First-principles data

r²SCAN gives an In atom (neighbours O at 2.05, 2.07, 2.13, 2.15 and 2.20 Å; nearest metal Zn at 3.03 Å; 4.75 Å from the defect) at an O vacancy (charge +1; the missing O was bonded to 2 In and 2 Zn; nearest metals In at 2.1 Å, Zn at 2.4 Å, In at 2.4 Å, Zn at 2.8 Å and Zn at 3.8 Å) in amorphous InGaZnO4 (remark: not checked against measurements; a learned potential made the glass; it may ionize in a larger cell; this method's Ga and In couplings were 30 to 70% too small in two measured radicals; the isotropic part lacks core polarization; this form is never the stable one in HSE06) an isotropic part of the ¹¹⁵In hyperfine tensor of 201 MHz, a principal ¹¹⁵In hyperfine coupling constant of least magnitude of 199 MHz, a ¹¹⁵In HFCC (intermediate-magnitude principal component) of 200 MHz and a ¹¹⁵In A-tensor principal value (largest by absolute value) of 203 MHz.

scalar-relativistic r²SCAN predicts that an isolated pair of neutral Ta and W atoms (lowest electronic state found, relative to the separate atoms) (remark: not checked against measurements; lacks spin-orbit coupling, which matters here) has a two-body interaction energy at 1.1 Å separation of 152.9 eV, a two-body interaction energy at 1.2 Å separation of 90.35 eV, a two-body interaction energy at 1.3 Å separation of 52.34 eV, a two-body interaction energy at 1.4 Å separation of 29.04 eV, a two-body interaction energy at 1.5 Å separation of 14.89 eV and a two-body interaction energy at 1.6 Å separation of 6.540 eV.

GGA-PBEsol predicts that the B step (close-packed, with a triangular microfacet) on the (111) surface of NiSi2 (fluorite structure, unreconstructed, terrace ending in a whole Si-Ni-Si layer, one layer high, from the vicinal (221) surface with terraces 11.0 Å wide, second lowest-energy edge termination in PBEsol at midway chemical potentials, whose least coordinated atom is Ni with 4 neighbours, with 1 fewer Si atom per period than the crystal and its terraces would have) has a relaxation-induced lowering of the step energy E_step per repeat unit along the edge of 306 meV, a total coordination deficit per step period relative to the terraces (r_cut = 2.80 Å) of 3.33, a step-edge repeat length of 3.81 angstrom and a step height of 3.11 angstrom.

r²SCAN+rVV10 predicts that Pt_2/NH-TiN(111) (full NH layer on the next N sites) (without surface reaction) (remark: this method missed its lab check; rests on an intact structure that is metastable against reacting with the surface; an idealized termination) has an energy of the heaped or upright form less the flat-lying form of -0.65 eV.

HSE06 at r²SCAN's lattice predicts that the (Sc_Hf–H_i) defect complex in monoclinic HZO (Pc, No. 7) (polar orthorhombic phase, Hf and Zr in alternate (001) planes, charge 0, C1 symmetry, local vibrational mode: the highest of 3, mainly a stretch of O-H) has a harmonic wavenumber of 3691 1/cm.

r²SCAN gives N on O's site next to interstitial Ga in β-Ga2O3 (C2/m) (charge +2, at a 3-fold site of O and a 4-fold site of Ga, C1 but nearly Cs symmetry, local vibrational mode: the only one, mainly a stretch of Ga-N) a fractional contribution of the defect's nitrogen atom to the kinetic energy of the mode of 0.78 and a fraction of the mode's kinetic energy on a Ga atom 1.80 Å from the defect's N atom of 0.07.

r²SCAN+rVV10 gives iridium cluster containing 4 atoms, supported on cobalt(0001) (lowest-lying isomer found, unreacted with the support) (remark: this method missed its lab check; a larger cell may hold a lower, longer shape; rests on an intact structure that is metastable against reacting with the surface) a binding energy per atom relative to isolated adatoms (positive = bound) of 0.47 eV, a ΔE for detaching one adatom to infinite separation on the surface of 1.00 eV, a per-atom energy with the bulk metal as zero of 1.25 eV, an E_b/n relative to isolated gas-phase atoms (positive = bound) of 6.32 eV and an E_frag (2 + 2 atoms, fragments adsorbed) of 1.37 eV.

PBEsol + Landauer transport gives the copper-containing Σ = 13 (510)[001] symmetrical tilt boundary in body-centred cubic Mo (interstitially segregated, 3.95 solute atoms per square nanometre) (remark: the same calculation in r2SCAN missed its lab check on pure metals' clean boundaries; may not be converged) an added area-specific resistance vs. the undoped boundary of 0.124 fΩ m², a resistance-area product of 0.684 fΩ m², a mean probability of electron backscattering at the interface of 46.5 % and a G/A (Landauer) of 0.6803 ×10¹⁵ S/m².

rev-vdW-DF2 predicts that the reaction TiF* → Ti* + F* on Si/Ti-terminated C54-TiSi2(131) (axes a < b < c) has a breaking Ti-F bond distance at the TS of 3.61 angstrom, a magnitude of the imaginary frequency at the transition state in the rigid-slab approximation of 16 1/cm, a q_Bader(ads) at the TS of 0.19 e and a zero-point energy correction to the forward activation energy of -0.02 eV.

r²SCAN+rVV10 gives single Ga atom on freestanding h-BN monolayer with a 21.8° tilt grain boundary of pentagon-heptagon (5-7) pairs containing B-B bonds (relaxed adsorption geometry, approach from above, periodic sheet of 96 atoms) (remark: the cell has a second, opposite boundary) a highest occupied molecular orbital (HOMO) energy with respect to the vacuum on the atom's side of the sheet of -3.76 eV and an E_LUMO vs. vacuum level on the side with the atom of -2.71 eV.

r²SCAN+rVV10//rev-vdW-DF2 predicts that cyclo[CH(O)CHCHCHCH]* → cyclo[CCHCH(O)CHCH]* + H* on W(110) (remark: the same calculation in rev-vdW-DF2 missed its lab check) has an E_TS − E_IS, with the adsorbed reactant as initial state of 0.81 eV.

HSE06-D3(BJ)//r²SCAN+rVV10 gives the reaction O-H* + Ru(EtCp)2 → O-Ru(EtCp)* + EtCpH (Ru(EtCp)2 = bis(ethylcyclopentadienyl)ruthenium) at a full inhibitor layer of 3-hexyne (bound by hexyne + H* → C6H11*; 2.5 per nm²), less one molecule per cell, on amorphous HfO2 with 6.7 OH/nm² (1.19 nm² surface unit cell) (remark: not checked against measurements; one patch of a glass that a learned potential made) a reaction energy with the products still adsorbed, referenced to the separated reactants of 1.55 eV and an energy of the separated products relative to the separated reactants of 1.95 eV.

RPBE//rev-vdW-DF2 gives the reaction IrCl(CO)3(g) + Al(CH3)2Cl(g) + 1/2 H2(g) → Ir(s) + Al(CH3)Cl2(g) + 3 CO(g) + CH4(g) (remark: this method missed its lab check, putting depositions too far uphill) a reaction energy (electronic) of 0.36 eV, a free energy of reaction, ΔG_r, at 200 °C and a partial pressure of 1 bar for each gas of -1.23 eV, a free energy of reaction, ΔG_r, at 300 °C and a partial pressure of 1 bar for each gas of -1.54 eV and a free energy of reaction, ΔG_r, at 400 °C and a partial pressure of 1 bar for each gas of -1.85 eV.

DD-PBE0 on HSE06 geometries gives Ge on Si's site next to interstitial C in diamond cubic Si (Fd-3m) (charge -1, spin 1/2, about Cs symmetry, nucleus: Si with 4 Si at 2.32 to 2.36 Å, 3.69 Å from the atom with the most spin, mean of 2 alike) (remark: the isotropic part lacks core polarization) a Fermi-contact hyperfine coupling a for silicon-29 of -18.5 MHz and an anisotropic ²⁹Si hyperfine constant b (A∥ = a + 2b) of -2.51 MHz.

r²SCAN predicts that Ar migration by the interstitial mechanism in RuAl (Pm-3m) (remark: not checked against measurements; the small cell strains the interstitial, raising its energy; the small cell strains the saddle, raising its energy; the barrier differs much at the rougher settings that chose the path) has a migration barrier for 3D diffusion without ZPE correction of 0.10 eV and a zero-point-corrected energy barrier to three-dimensional migration of 0.09 eV.

PBE0-D3(BJ)//ωB97X-D3(BJ) predicts that the Cd + S dissociation channel of the isolated CdS molecule (remark: not checked against measurements) has a bond strength (BDE, 0 K) of 1.07 eV.

transition-state theory on HSE06-D3(BJ)//r²SCAN+rVV10 with a CCSD(T) cluster correction predicts that the etch step (*O)3Si(CH3) + HF(g) + HF(g) → (*O)2SiF(CH3) + *OH + HF(g) (HF breaking the Si-O back bond, with a second HF as the proton's relay) on amorphous SiO2 functionalized with Si-CH3 at 4.1 groups per nm² (initial d(Si-O) = 1.62, 1.64, 1.67 Å and d(Si-C) = 1.85 Å at the reacting Si, 1.62 Å bond broken, cell area 1.45 nm²) (remark: r2SCAN+rVV10 missed its lab check on barriers; may include the release of crowding strain; one patch of a glass that a learned potential made; one site of one small amorphous model) has a log₁₀[k(25 °C)/s⁻¹] for reaction from the adsorbed complex of -4.6, a log₁₀[k(250 °C)/s⁻¹] for reaction from the adsorbed complex of 2.0 and a log₁₀[k(600 °C)/s⁻¹] for reaction from the adsorbed complex of 5.5.

RPBE//rev-vdW-DF2 gives the bond-breaking step NH3* → NH2* + hydrogen adatom on rhodium (111) with a preadsorbed CH2CHCH2 density of 2.0 nm⁻² (1.01 nm² surface supercell) an E_TS − E_IS, with the adsorbed reactant as initial state of 1.39 eV, a transition-state energy relative to the separately adsorbed products of 1.19 eV, an E_a,app (from the gas-phase reactant) of 1.04 eV and a change in apparent activation energy relative to the clean surface, both measured from the gas phase of 0.11 eV.

rev-vdW-DF2//r²SCAN+rVV10 predicts that the reaction Al* + SiBr4(g) → [1 Si in Al's place, with 1 Br adsorbed]* + AlBr3(g) at a top Al atom (originally bonded to 3 O) on unmodified α-Al2O3(0001) surface (surface unit cell of 1.37 nm²) (remark: not checked against measurements) has a reaction energy of the conversion of -1.80 eV.

HSE06 on r²SCAN geometries gives interstitial hydrogen at a (0001) single Shockley-type stacking fault, (4,2) in Zhdanov notation, in hexagonal silicon carbide (P63mc, No. 186) (6H polytype, Zhdanov notation read towards the Si face, charge state +1) (remark: not checked against measurements) a ΔE_seg (most stable site in or adjacent to the polar fault vs. the side where the guest is lower in energy, < 0 if bound) of 0.000 eV.

HSE06+rVV10 on r²SCAN+rVV10 geometries gives lone Hf atom on substrate-free pristine single-layer graphene (remark: the same calculation in r2SCAN+rVV10 missed its lab check) an E_ads at the most favorable site, referenced to the isolated atom, positive for binding of 1.62 eV and a relative energy of the permeation transition state (reference: isolated atom) of 5.22 eV.

ωB97M-V//ωB97X-D3(BJ) gives gaseous MoCpCl(CO)2⁻ (anion of: dicarbonylchloro(cyclopentadienyl)molybdenum) a multiplicity of the most stable spin state of 2.

r²SCAN+rVV10 gives initially unpassivated ruthenium (0001) surface with oxygen adsorbed to an areal density of 5.3 atoms/nm² (surface unit cell of 0.76 nm²) a N_broken (back bonds, per cell) of 0.0.

PBEsol on rescaled r²SCAN geometries gives a free-standing 1.85 nm thick (100) film of Ag (Fm-3m) (9 atomic layers) (remark: not checked against measurements) an E − E_bulk per atom at 0 K of 0.126 eV per atom and an effective surface energy γ_eff at 0 K (excess energy per nominal area) of 1.10 J/m2.